DFT results

PBEsol+U+SOC gives the (101) facet of Fe2NdSi2 (space group I4/mmm) (7.3 Å thick film) a D(E) averaged from about 0.2 eV below to about 0.2 eV above E_F of 0.894 states/eV per atom, a largest single-site spin moment (m_max) of 2.798 μB and a largest magnitude of the atomic orbital moment μ_L of 1.653 μB.
r²SCAN+D3(BJ)-ATM+SOC gives LuTeH (space group P-6m2) a hole effective mass (harmonic mean over directions) of 0.185 m_0.